Computed values

formula  symmetry  case  functional  average distance between the defect C atom and 3 neighboring C atoms [Å]  Si-C bond distance at the defect site [Å]  total spin magnetic moment [μB]
4H-SiC  P6_3mc  Si(C)–C(Si) center, 4H polytype, charge state 0, point group Cs  r2SCAN  1.661  1.846  0